DFT results

Sn<sub>2</sub>Ge<sub>4</sub>Te<sub>7</sub> [R-3m, rhombohedral] was studied in r²SCAN+rVV10, where its formation energy equals -0.11 eV per atom.
KGaTe2 [Fdd2] was studied in r2SCAN meta-GGA, where its calculated band gap equals 1.92 eV.
C<sub>6</sub>H<sub>4</sub>N<sub>2</sub>S<sub>4</sub> [P2<sub>1</sub>/c, monoclinic] was studied in HSE06 hybrid DFT, where its calculated band gap equals 2.85 eV.
Y2MoO3(SeO3)3 [P-1] was studied in HSE06 hybrid DFT, where its calculated least direct gap equals 4.24 eV and its calculated band gap with spin-orbit coupling equals 4.17 eV.
Within r2SCAN meta-GGA, Pd<sub>6</sub>FeSc [P4/mmm, tetragonal] (elements: metals) is found to have an energy of the cheapest swap of two unlike atoms of 0.01 eV.
Within r²SCAN+rVV10, a Zn<sub>3</sub>Te<sub>2</sub>Se(13-3) slab [Cc, monoclinic] is found to have a surface energy of 0.46 J/m².
Within r²SCAN+rVV10, NaCdBi [Pnma] is found to have a volume of 28.1 Å³ per atom.
Al<sub>13</sub>Mn<sub>2</sub> [P-1, triclinic] was studied in r2SCAN meta-GGA, where its mean energy of a set of vacancies equals 0.83 eV.